First-principles data

Within AFQMC on cohesion (with the RPA's size correction), Ba2ZnWO6 (Fm-3m) is found to have an auxiliary-field QMC cohesive energy E_coh of 5.759 eV atom⁻¹ and a ratio of the correlation contribution to the total cohesive energy of 43 %.
Within AFQMC on cohesion (with the RPA's size correction), GaCuSiSe₄ (No. 82) is found to have an auxiliary-field QMC cohesive energy E_coh of 3.689 eV atom⁻¹ and a ratio of the correlation contribution to the total cohesive energy of 47 %.
Within AFQMC on cohesion (with the RPA's size correction), ZnBeSn2N4 (I-4) is found to have an auxiliary-field QMC cohesive energy E_coh of 4.159 eV atom⁻¹ and a ratio of the correlation contribution to the total cohesive energy of 52 %.
Within AFQMC on cohesion (with the RPA's size correction), SnZrO₄ (No. 13) is found to have an auxiliary-field QMC cohesive energy E_coh of 6.24 eV atom⁻¹ and a ratio of the correlation contribution to the total cohesive energy of 37 %.
AlGaMgSe₄ (No. 82) was studied in AFQMC on cohesion (with the RPA's size correction), where its auxiliary-field QMC cohesive energy E_coh equals 3.72 eV atom⁻¹ and its ratio of the correlation contribution to the total cohesive energy equals 36.2 %.
ordered MgTe₀.₂₅Se₀.₅S₀.₂₅ (No. 121) was studied in AFQMC on cohesion (with the RPA's size correction), where its auxiliary-field QMC cohesive energy E_coh equals 3.545 eV atom⁻¹ and its ratio of the correlation contribution to the total cohesive energy equals 29 %.
CaGeN2 (I-42d) was studied in AFQMC on cohesion (with the RPA's size correction), where its auxiliary-field QMC cohesive energy E_coh equals 4.66 eV atom⁻¹ and its ratio of the correlation contribution to the total cohesive energy equals 47 %.
Cs2MgF4 (I4/mmm) was studied in AFQMC on cohesion (with the RPA's size correction), where its auxiliary-field QMC cohesive energy E_coh equals 4.28 eV atom⁻¹ and its ratio of the correlation contribution to the total cohesive energy equals 28.1 %.